First-principles data

The Sb impurity on the (110) surface of Mo (space group No. 229) (unreconstructed vicinal (5 4 1̄) surface, steps along [11̄1], terrace width 11.5 Å, one Sb per 8.1 Å of step length, relative to Sb substituting for a surface-layer Mo atom at the terrace center) was studied in DFT-PBEsol (remark: not checked against measurements; the guest largely left this site as it relaxed), where its site energy (in place of a top-layer Mo atom at the step's foot) equals 1.38 eV. Within rev-vdW-DF2, the band of the symmetric N-C stretch of CH3 bonded to N (one mode per cell) at the reacting site after the step O-H* + SiMe2(NMe2)2 → O-SiMe2(NMe2)* + HNMe2 on α-cristobalite SiO₂(101) with a single-silanol density of 4.9 nm⁻² (supercell cross-section 1.6 nm²) (remark: not checked against measurements; the product may have lower forms) is found to have an infrared intensity (per cell, field normal to the surface) of 27 km/mol. Within RPBE on r²SCAN geometries, the recoil ejection of H2S from the surface of zinc-blende ZnS(110), with one H2S for each top Zn, a third of them split into SH and H (kick along the outward normal to the group H2S as a whole, which has 1 S-Zn bond to the surface and whose S lies 0.76 Å below the highest atom, 1.22 nm² cell at 0 K) (remark: not checked against measurements) is found to have a frozen-atom removal energy (to take neutral H2S far away with every atom frozen) of 0.37 eV. Within PBEsol on HSE06 geometries, interstitial H (charge -1; 3.3 Å into the amorphous Al2O3 from the interface at the Ga face (0001) of GaN; nearest its centre are H at 0.0 Å, Al at 1.6 Å and Al at 1.7 Å) in a stack of Al2O3 on GaN(0001) (remark: atoms' shifts narrowly missed their lab check; one small model of the interface; the glass has partly ordered; includes a wider rearrangement of the stack) is found to have an initial-state O 1s binding-energy shift caused by the defect (one atom 3.1 Å from the defect's centre) of -0.37 eV and an initial-state Al 2p binding-energy shift caused by the defect (one atom 3.1 Å from the defect's centre) of -0.31 eV. A Ga atom (bonded to 4 O; 3.75 Å from the defect) at interstitial H (charge -1; as a hydroxyl; nearest metals Zn at 2.4 Å, Ga at 2.4 Å, Ga at 2.6 Å, Ga at 2.8 Å and Zn at 3.1 Å) in amorphous In-Ga-Zn oxide (In:Ga:Zn = 1:3:6) was studied in DFT-r2SCAN (remark: not checked against measurements; a learned potential made the glass; metals trap two of the electrons, and in HSE06 such forms are almost never as stable as charge +1; without the cell's charged background, about 0.2 eV higher per unit of positive charge; with the core hole its sign may differ), where its initial-state Ga 1s binding-energy shift (relative to its element's mean in the defect-free film) equals -0.11 eV and its initial-state Ga 1s binding-energy shift (relative to the same atom without the defect) equals -0.13 eV. Within PBEsol on HSE06 geometries, F on O's site next to F on O's site in alpha-quartz GeO2 (space group P3121) (charge +1, spin 1/2, about C1 symmetry, nucleus: Ge with 4 O at 1.73 to 1.74 Å, 3.39 Å from the atom with the most spin) (remark: this charge is never the stable one) is found to have a net spin on the atom (in its Voronoi cell) of 0.019 electrons. One CH4 molecule in a-TiSi₂O₆ (most stable site in a single supercell, center 3.2 Å from the nearest unperturbed host atom, shortest guest–host distance d(H–O) = 2.72 Å, static) was studied in r²SCAN+rVV10 (remark: a learned potential made the glass), where its Bader charge of the molecule equals 0.00 e, its longest bond length in the molecule equals 1.095 Å, its largest displacement of an atom of the glass equals 0.08 Å and its strain energy of the glass equals 0.01 eV. Within DFT-HSE06, a nickel interstitial defect in α-Al₂O₃ (space group No. 167) (charge +3, spin 1/2, about Ci symmetry, nucleus: Al with 6 O at 1.80 to 1.98 Å and 1 Ni at 2.28 Å, 2.28 Å from the atom with the most spin, mean of 2 alike) (remark: the isotropic part lacks core polarization) is found to have an isotropic ²⁷Al hyperfine coupling a of -4.09 MHz and an axial ²⁷Al hyperfine coupling b (A∥ = a + 2b) of 1.14 MHz. Within DFT-r2SCAN, an extra Rh atom in amorphous Al2SiO5 (charge 0, mean over cells) (remark: a learned potential made the glass) is found to have a Bader charge of Rh (at the transition state of migration) of -0.15 e, a net spin moment (at the transition state of migration) of 1 μB, a distance from Rh to its nearest atom (at the transition state of migration) of 2.12 Å and a strain energy of the glass (at the transition state of migration) of 1.22 eV. An O atom (bonded to 2 Ga and 1 Zn at 1.83 to 1.95 Å) in amorphous GaZnO_x (Ga/Zn = 2/1) (non-defective cell, melt-quench realization 3) was studied in r²SCAN with semicore states (remark: such values missed their lab check; a learned potential made the glass), where its quadrupole coupling C_Q of ¹⁷O equals 5.46 MHz. α-phase Ga₂O₃ (R-3c) where Ge occupies 1.56% of the Ga sites, dopant density 6.5 × 10²⁰ cm⁻³ (periodic dopants in charge state q = 0, undoped lattice parameters from r2SCAN, w/o SOC) was studied in DFT-r2SCAN (remark: not checked against measurements), where its dopant scattering potential for electrons (rms matrix element times cell volume, between states 0.59 Å⁻¹ apart and 1.04 eV from the band edge) equals 71 eV Å³. Within HSE06 on r²SCAN geometries, InGaZnO4 (R3m) with Pb on 25% of the In sites (3.1×10²¹ cm⁻³) (crystal with Ga and Zn in separate layers, periodic array of neutral dopants, at the undoped r2SCAN lattice, no spin-orbit coupling) (remark: not checked against measurements) is found to have a calculated band gap of the undoped host of 2.996 eV.